With WC, we obtain for PtAg3 [Pm-3m, #221] a density of states N(E) averaged over approximately E_F ± 0.2 eV of 0.343 states/eV per atom and a Fermi velocity averaged over the Fermi surface of 8.400 10⁵ m/s.